Calculated properties

tetragonal (P42/nmc) ZrO2 co-doped with Y on 12.5% and Si on 6.25% of the cation sites, with compensating vacancies on 3.12% of the O sites, fully relaxed Zr26Y4Si2O62 supercell, one special quasi-random structure by HSE06 (remark: not checked against measurements; the tetragonal cell is distorted, and is tetragonal only on average) -> mean optical permittivity 4.43
α-cristobalite SiO2(101) with 4.9 F per nm², ligand transfer F* + SiBr(CH3)3 → Br* + SiF(CH3)3, which hands Br to a top Si atom (originally bonded to 3 O and 1 F), 1.63 nm² cell by transition-state theory on ωB97M-V//r2SCAN+rVV10 with a CCSD(T) cluster correction (remark: r2SCAN+rVV10 missed its lab check on barriers) -> log10 of the rate of crossing the barrier in s⁻¹ (from the gas at 1 Torr, per free site, 150 °C) -19.6, log10 of the rate of crossing the barrier in s⁻¹ (from the gas at 1 Torr, per free site, 250 °C) -15.7, log10 of the rate of crossing the barrier in s⁻¹ (from the gas at 1 Torr, per free site, 350 °C) -13.1, log10 of the rate constant of crossing the barrier in s⁻¹ (from the adsorbed state, 150 °C) -12.6, log10 of the rate constant of crossing the barrier in s⁻¹ (from the adsorbed state, 250 °C) -7.9, log10 of the rate constant of crossing the barrier in s⁻¹ (from the adsorbed state, 350 °C) -4.7
the gas-phase protolysis Ni(CH2CHCH2)Cp + CH3C(O)OH → Ni(CH3C(O)O)Cp + CH3CHCH2 by ωB97X-D3(BJ) (remark: spin-contaminated) -> activation entropy at 298 K and 1 bar (from separated reactants, singlet path) -164.2 J/(mol K), zero-point contribution to the activation enthalpy (from separated reactants, singlet path) -13.4 kJ/mol
non-crystalline In-Ga oxide of metal composition In:Ga = 2:1, In atom (bonded to 5 O; to 6 O without the defect; 2.60 Å from the defect) at interstitial H (charge -1; as H on metal; nearest metals Ga at 1.6 Å, In at 2.1 Å, In at 2.6 Å, In at 3.2 Å and In at 3.5 Å) by r²SCAN (remark: not checked against measurements; a learned potential made the glass; usually not the lowest form at this charge; without the cell's charged background, about 0.2 eV higher per unit of positive charge; with the core hole its sign may differ) -> initial-state In 1s binding-energy shift (relative to its element's mean in the defect-free film) 0.09 eV, initial-state In 1s binding-energy shift (relative to the same atom without the defect) 0.16 eV
polar orthorhombic ZrO2 (space group Pca2_1) with 6.25% of the cations replaced by Sr and 6.25% by W, fully relaxed Zr28Sr2W2O64 supercell, one special quasi-random structure by PBEsol (remark: not checked against measurements) -> lattice constant a 5.271 Å, lattice constant b 5.080 Å, lattice constant c 5.102 Å
α-In2Se3-type AlGaSe3 QL, atomic order Se-Al-Se-Ga-Se (bottom first), AbBaC-stacked and polar, strained to the lattice of the polar form, which has its tetrahedral metal below by r2SCAN+rVV10 (remark: not checked against measurements) -> energy relative to the polar form -5.11 meV per 5-atom cell
amorphous multicomponent oxide with In, Ga and Zn cations in a mole ratio of 1:2:1, O atom (bonded to 2 In and 2 Ga; 3.63 Å from the defect) at an O vacancy (charge 0; the missing O was bonded to 2 In, 1 Ga and 1 Zn; nearest metals Zn at 1.7 Å, In at 2.1 Å, In at 2.1 Å, Ga at 2.5 Å and In at 3.3 Å) by r²SCAN (remark: such values missed their lab check; a learned potential made the glass) -> quadrupole coupling C_Q of ¹⁷O 2.16 MHz, field-gradient asymmetry η 0.76
Ga2O3 in the amorphous phase, Ga atom (bonded to 5 O; 2.14 Å from the defect) at an O vacancy (charge +2; the missing O was bonded to 3 Ga; nearest metals Ga at 1.8 Å, Ga at 2.1 Å, Ga at 2.4 Å, Ga at 2.8 Å and Ga at 3.3 Å) by HSE06 on r2SCAN geometries (remark: such values missed their lab check; a learned potential made the glass; the structure isn't a minimum in HSE06; includes a lasting rearrangement of the glass) -> quadrupole coupling C_Q of ⁷¹Ga 13.1 MHz